Calculated properties

When Ag2 Al3 (R-3m) is calculated with EAM (force field) (remark: doubtful: it relaxed to a cell whose proportions differ from the given one's by over 8%), the cell volume per atom is 17 Å3/atom.
We ran BEEF-vdW on In3 Pt1 Sc4(110) surface (P4/mmm) (9.1 Å thick film) (remark: doubtful: it includes the strain energy of another functional's geometry) and found that its specific surface energy is 1.0 J m⁻².
We ran r2SCAN meta-GGA on TiMoFe (Imma) and found that its cell volume per atom is 14 Å3/atom.
We ran v2-sregTM on Mo2 S7 Te1 Ti2 (P3m1) and found that its density of states within about 0.4 eV of the Fermi energy is 0.341 states/eV per atom, its near-E_F spin polarization is 15.88 % and its max. atomic spin moment m_s is 0.468 Bohr magnetons.
We ran r2SCAN+D3(BJ) on a freestanding sheet of P1 S2 Zr2 (R-3m) (thickness of 2 layers) and found that its cleavage energy E_cl is 0.4 J m⁻².
When a substitutional Re impurity at the W site in Al1 O4 W1 (Cmmm) (1 of 4 replaced) is calculated with r2SCAN meta-GGA (remark: doubtful: a reported test of magnetic order or of stability may not show what is said of it), the substitutional energy is 1.1 eV.
When a sheet of WMoSeTe3 is calculated with HSE06 hybrid DFT (remark: doubtful), the E_vac − E_VBM is 5.4 eV.
When Pt1 S3 Se7 Sn4 (Cm) is calculated with HISS, the calculated energy gap is 1.7 eV.